r2SCAN run on amorphous SiO2–HfO2 dielectric stack incorporating a layer of Ti–Ga–O with cation fractions of 75% Ti and 25% Ga (remark: a learned potential made the glass) finished: ΔV_th = 0.003 V, extra thickness = 2.34 angstrom, excess energy per cation over the crystalline oxide = 0.202 eV
r2SCAN run on amorphous SiO2/HfO2 with an oxide layer of 75% Ta and 25% Rb (remark: a learned potential made the glass) finished: ΔV_th = -0.812 V, extra thickness = 3.21 angstrom, excess energy per cation over the crystalline oxide = -0.549 eV